DFT results

Within HSE06 on r2SCAN geometries, an O atom (bonded to 3 Ga; 2.67 Å from the defect) at an O vacancy holding one H (charge +1; as H on metal; the missing O was bonded to 3 Ga; nearest metals Ga at 1.7 Å, Ga at 2.1 Å, Ga at 2.3 Å, Ga at 3.3 Å and Ga at 3.3 Å) in amorphous Ga₂O₃ (a-Ga₂O₃) (remark: such values missed their lab check; a learned potential made the glass) is found to have a ¹⁷O quadrupole coupling C_Q (eQV_zz/h) of 6.73 MHz.
Within rev-vdW-DF2 on r2SCAN+rVV10 geometries, one S atom on free-standing monolayer h-BN with a four-atom hole (one N and its three neighbours) whose 6 rim atoms each carry one H (remark: barely checked against measurements) is found to have an E(host) + E(free atom) − E(host + atom) at the lowest-energy site of 1.36 eV and an energy of the most stable site referenced to the pristine-sheet adatom of -0.38 eV.
An O atom (bonded to 1 In and 2 Ga at 1.84 to 2.18 Å) in indium gallium oxide (amorphous, 1 In per 1 Ga) (undefected host, quenched structure no. 6) was studied in LAK on r2SCAN geometries (remark: such values missed their lab check; a learned potential made the glass), where its ¹⁷O quadrupole coupling C_Q (eQV_zz/h) equals 3.64 MHz.
the F_O defect in amorphous In₂O₃ (at an O position whose bonds to In were 2.12, 2.12, 2.18 and 2.25 Å long before the defect was created) was studied in HSE06 (relaxed in HSE06) (remark: a learned potential made the glass; not checked against measurements; one site in one model; one of its charges may have a lower form; the ion has left its site, so it's more like an interstitial near a neutral vacancy), where its transition level (+1/−1) below E_c equals -1.53 eV.